Computed values

## CrPb2O5 in No. 12
G₀W₀@r²SCAN, before the exciton results
theoretical band gap by G0W0, before the exciton: 3.42 eV